DFT results

Formula	System	Functional	Remark	Stable charge across the gap of amorphous In3GaZn2O8 [e]
gallium interstitial near the heterointerface of an amorphous HfO2 film on amorphous In3GaZn2O8	0.0 Å into the amorphous In3GaZn2O8 from interface 2, bonded to 4 O at charge +3, bonded to 1 Ga + 3 O at charge +1	TASK	one site in one model; shallow levels aren't counted; includes a wider rearrangement of the stack	3